DFT results

Crystal	Case	Method	Remark	Result
aqueous [Zn(CN)(H2O)5]⁺	octahedral, singlet, ligand bound by 1 C; ligand, in any protonation state: cyanide	ωB97M-V/SMD//B3LYP-D4 with no outer waters	-	Zn-C(ligand) bond order (Wiberg) 0.31; Zn–Ow Wiberg bond index (min) 0.08; Zn–H₂O Wiberg bond order (highest value) 0.10
CH3CH2CH3 adsorbate on the Al/Ni-terminated NiAl(110) facet	-	optB88-vdW//rev-vdW-DF2	the same calculation in rev-vdW-DF2 missed its lab check	adsorption energy E_ads (negative = bound) -0.35 eV; formation energy relative to CH4(g) and H2(g) 0.99 eV
gas-phase dissociative electron attachment e⁻ + GeH2(iPr) → GeH(iPr)⁻ + H	-	r2SCAN-D4//ωB97X-D3(BJ)	not checked against measurements	thermochemical threshold Eth(0 K) 1.46 eV
amorphous Ga2O3	Ga atom (bonded to 5 O; 3.55 Å from the defect) at an O vacancy (charge +2; the missing O was bonded to 4 Ga; nearest metals Ga at 2.1 Å, Ga at 2.2 Å, Ga at 2.3 Å, Ga at 2.4 Å and Ga at 3.3 Å)	LAK on r2SCAN geometries	such values missed their lab check; a learned potential made the glass	quadrupole interaction constant C_Q of the ⁷¹Ga nucleus 9.9 MHz